Sc3CoGa3Sn2 intermetallic (P-62m, no. 189) by MACE-MPA-0 (machine-learned potential) -> arithmetic mean of the Voigt and Reuss shear moduli 33.95 GPa, Hill Young's modulus EH 88.70 GPa, second-order elastic constant C11 104.2 GPa, second-order elastic constant C12 61.19 GPa, second-order elastic constant C13 58.04 GPa, second-order elastic constant C33 126.5 GPa
PaO2 (protactinium oxide) (Fm-3m, no. 225), (110) facet, 9.5 Å film by r²SCAN -> E_surf 1.54 J/m^2
AgZn2Ga intermetallic (P4/mmm, no. 123), (110) facet, 4.8 Å film by r²SCAN -> E_surf 0.51 J/m^2
Ni2AuCu8, (001) film, about 11 Å thick (on the ordered crystal's own axes) by GGA-PBEsol -> lattice parameter a 3.591 angstrom, unit-cell edge length b 13.01 angstrom, mean nearest-neighbour (NN) spacing 2.448 angstrom, thickness d from the bottommost to the topmost atom 10.42 angstrom
La3ZnO6 (lanthanum zinc oxide) (Cmc2_1, no. 36) by BEEF-vdW -> near-Fermi-level density of states (DOS, window half-width ≈ 0.4 eV) 0.937 states/eV per atom
Cu2HgSiS4 (Pmn21), Cr substituting for Hg, 1 in 4 by optB88-vdW -> net spin magnetization integrated over the cell 4 μ_B, maximum local spin moment 3.817 μ_B
Ruddlesden-Popper K3Zn2F7 by mBJ -> calculated largest Eg near the Fermi energy 7.161 eV, calculated energy gap between occupied and unoccupied states 7.161 eV
CdHg2Zn2Se5 (cadmium mercury zinc selenide) (Imm2, no. 44) by GGA-PBEsol (remark: without LO-TO splitting) -> top zone-centre optical mode 210 cm-1
Mg2TiIn3S8 (magnesium titanium indium sulfide) (R-3m, no. 166), neutral Ti on the Mg site (Ti(Mg)), 28-atom cell by r²SCAN -> net spin magnetization integrated over the cell 3.989 μ_B, maximum local spin moment 1.219 μ_B
In4Ga2Se5S (P3m1), neutral Ga-on-In antisite (site 1 of 4), 36-atom cell, from the pure elements by LDA (remark: doubtful: it includes the strain energy of another functional's geometry) -> formation energy -0.09 eV
TiV6Mn2 intermetallic (C2/m, no. 12), (100) facet, 13.2 Å film by MACE-MPA-0 (machine-learned potential) -> E_surf 2.83 J/m^2
Ga6SbAs5 (P31m, no. 157), Cd-for-Ga substitution (Cd(Ga)) (site 2 of 3), 1 in 18 by GGA-PBEsol (remark: doubtful) -> substitutional energy 0.78 eV
Hf4Se (hafnium selenide), (100)-oriented slab, about 8 Å thick, with Zr for the outermost Hf by HSE -> near-Fermi-level density of states (DOS, window half-width ≈ 0.2 eV) 0.749 states/eV per atom
Rh3Sn4 intermetallic (R-3m, no. 166), Ag-for-Rh substitution (Ag(Rh)) (next to 2 Rh and 6 Sn), 1 in 12 by r²SCAN -> substitutional energy 0.77 eV
Zr2PtSi2 (zirconium platinum silicide) (C2/m, no. 12), Hf-for-Zr substitution (Hf(Zr)), 1 in 14 by r2SCAN+SOC -> near-Fermi-level density of states (DOS, window half-width ≈ 0.4 eV) 0.504 states/eV per atom
CaLaNi4Ge2 (P-6m2), (11-20) surface, 10.2 Å film by r²SCAN -> mean nearest-neighbour (NN) spacing 2.472 angstrom, z_max − z_min of the slab's atomic positions 8.926 angstrom, minimum atomic pair distance r_min 2.345 angstrom
(010) Hf4TiC2N3 surface (Immm, no. 71), 9.0 Å film by TM (remark: doubtful: it includes the strain energy of another functional's geometry) -> E_surf 1.83 J/m^2
Ta5VCN5 (P3m1, no. 156), neutral vanadium vacancy defect (Va(V)), 48-atom cell by PBEsol+DMFT -> largest paramagnetic-state d-shell local moment at long times 0.497 μ_B, maximum instantaneous local moment of a d shell 1.744 μ_B
MgPd2 intermetallic (Pnma, no. 62), (001) facet, 4.1 Å film by GGA-PBEsol (remark: doubtful) -> near-Fermi-level density of states (DOS, window half-width ≈ 0.2 eV) 0.635 states/eV per atom
Ta2NbIn2S6 (tantalum niobium indium sulfide) (C2, no. 5), Te-for-S substitution (Te(S)), 1 in 18 by PET-OMAD-S (machine-learned potential) -> substitutional energy 1.45 eV
CuZnF5 (C2/c) by B3LYP (remark: not the ground state) -> calculated largest Eg near the Fermi energy 3.349 eV, calculated energy gap between occupied and unoccupied states 2.237 eV, maximum local spin moment 1.286 μ_B
CaMg5As4 (calcium magnesium arsenide) (P-3m1, no. 164) by PET-OMAD-S (machine-learned potential) -> arithmetic mean of the Voigt and Reuss shear moduli 29.28 GPa, Hill Young's modulus EH 73.95 GPa, second-order elastic constant C11 97.76 GPa, second-order elastic constant C12 41.99 GPa, second-order elastic constant C13 27.34 GPa, second-order elastic constant C33 83.36 GPa
(111) fluorite-type AuGa2 surface, 14.0 Å film by r²SCAN (remark: doubtful) -> workfunction 4.35 eV
Ni3Si4 (nickel silicide) (C2/m, no. 12), (001) facet, 4.5 Å film by r2SCAN+rVV10 -> workfunction 4.63 eV
CoNiAs (F-43m), Mn substituting for Co, 1 in 8 by SevenNet-0 (machine-learned potential) -> substitutional energy 0.01 eV
YAgSSe (P2_1, no. 4) by HSE -> calculated minimum direct band gap 1.938 eV
Nb5CrMn4 intermetallic (P4/mmm, no. 123), (110) facet, 8.6 Å film by HSE12 -> near-Fermi-level density of states (DOS, window half-width ≈ 0.2 eV) 0.475 states/eV per atom, degree of spin polarisation around EF -28.90 %, maximum local spin moment 3.796 μ_B
BaAg10Zn2 intermetallic (P-1, no. 2), neutral interstitial H (H(i)), 26-atom cell, from the pure elements by GGA-PBEsol -> formation energy 0.07 eV
LaYP2 (lanthanum yttrium phosphide) (R-3m, no. 166), Se-for-P substitution (Se(P)), 25% Se by GGA-PBEsol -> near-Fermi-level density of states (DOS, window half-width ≈ 0.4 eV) 0.247 states/eV per atom
K2CdCl4 (potassium cadmium chloride) (C2/m, no. 12), (100) facet, 5.7 Å film by GGA-PBEsol -> E_surf 0.23 J/m^2
GaSb (gallium antimonide) (I-4m2, no. 119), (100) facet, 13.6 Å film by vdW-DF3-opt2 -> workfunction 4.54 eV; vs measured: GaSb (F-43m): work function = 4 eV (single crystal, (100) face, p-type)
TaNb2Mo3 intermetallic (P4/mmm, no. 123), (110) facet, 6.8 Å film by r2SCAN+SOC (remark: doubtful: it includes the strain energy of another functional's geometry) -> E_surf 2.90 J/m^2